We ran r²SCAN+rVV10 on the point defect F_i in monoclinic As2Se3 and found that its distance between F and its nearest neighbor As in the +1 charge state is 1.75 Å and its distance between F and its nearest neighbor As in the -1 charge state is 1.89 Å.